DFT results

Be₄TeO₇ (F4̄3m, #216), temperature: 150
functional: DFT (r2SCAN)
r2SCAN BTE lattice thermal conductivity along c at 150 K: 229.32 W m⁻¹ K⁻¹

high-temperature BaSiO₃, temperature: 150
functional: DFT (r2SCAN)
r2SCAN BTE lattice thermal conductivity along c at 150 K: 1.10 W m⁻¹ K⁻¹